Task: estimate the revM11 result for Ru2As2TeSe in P-1.
Answer: calculated band gap Eg 6.16 eV

Task: estimate the LDA result for Ru3CuAl4 in Cmmm.
Answer: calculated band gap Eg 0.00 eV

Q: What does B1WC give for BaAsP2 in P-1?
A: The calculated band gap Eg is 1.22 eV.

Q: What does LDA give for CuPd5Cd2 in I4/mmm (on the lattice of AgPd5Cd2)?
A: The calculated band gap Eg is 0.00 eV.

Q: What does LDA give for C5H4O3 in P21/c (at 2 GPa)?
A: The calculated band gap Eg is 3.40 eV.

Q: What does HSE06+D3(BJ) give for LuTaS4 in P2/m (on the lattice of ScTaS4)?
A: The calculated band gap Eg is 0.38 eV.

Task: estimate the r²SCAN result for Mo3GaC2 in P6_3/mmc (on the lattice of V3GaC2).
Answer: calculated band gap Eg 0.00 eV

Task: estimate the r2SCAN-L result for ordered Mg0.5Zn0.5O in I-42d.
Answer: calculated band gap Eg 2.24 eV
In the lab, Mg0.5Zn0.5O (alloy) shows a band gap of 4.5 eV (film, metastable solid solution).

Task: estimate the HSE06+D3(BJ) result for C2Cl4N3As in Cmcm (on the lattice of C2Cl4N3P).
Answer: calculated band gap Eg 4.20 eV

Q: What does PBE0 give for Cs2PdS2 in Cmc2_1?
A: The calculated band gap Eg is 2.94 eV.

Q: What does DD-r2SCANH give for C10H18 in P2_1/c (at 1 GPa)?
A: The calculated band gap Eg is 9.58 eV.

Q: What does HSEsol give for ordered NaBr0.5I0.5 in R-3m?
A: The calculated band gap Eg is 4.28 eV.

Task: estimate the GGA-PBEsol result for V2O5 in I4/mmm (on the lattice of Nb2O5).
Answer: calculated band gap Eg 0.00 eV
Experimentally, unstrained V2O5 (Pmmn) has a band gap of 2.34 eV.

Q: What does r²SCAN give for 4H-ZnSe (started as P63mc (form 2))?
A: The calculated band gap Eg is 1.89 eV.
In the lab, ZnSe (phase not stated) shows a band gap of 2.8 eV (77 K).

Q: What does HISS+SOC give for PdPt3In4 in Im-3m (-0.75% uniaxial strain along [110])?
A: The calculated band gap Eg is 0.00 eV.

Q: What does LDA give for Pb2HgSn3S6 in C2/m (remark: doubtful: the gap is so narrow that the bands may be crossed or inverted)?
A: The calculated band gap Eg is 0.08 eV.

Q: What does HSE give for GeAs2Te4 in R-3m (-0.5% biaxial strain in the (0001) plane)?
A: The calculated band gap Eg is 0.49 eV.

Q: What does r²SCAN give for ordered PbS0.5Te0.5 in R-3m (R-3m order with 25% unlike pairs)?
A: The calculated band gap Eg is 0.82 eV.

Task: estimate the r2SCAN+D3(BJ) result for C17H15NO4 in P1.
Answer: calculated band gap Eg 2.66 eV

Task: estimate the HSE result for X2-Sc2SiO5 (+1.5% biaxial strain in the (001) plane, other dimensions held).
Answer: calculated band gap Eg 6.25 eV

Task: estimate the LDA result for Rh2Pd3 in R-3m (at 4 GPa).
Answer: calculated band gap Eg 0.00 eV

Q: What does HSE give for In2Al5P7 in R3m (on the lattice of Ga2Al5P7)?
A: The calculated band gap Eg is 1.63 eV.

Q: What does DD-r2SCANH give for C6Cl4S4 in P2_1/c?
A: The calculated band gap Eg is 3.19 eV.

Q: What does HISS give for Co4Pd5PtNi2 in P1 (P1 order with 40% unlike pairs)?
A: The calculated band gap Eg is 0.00 eV.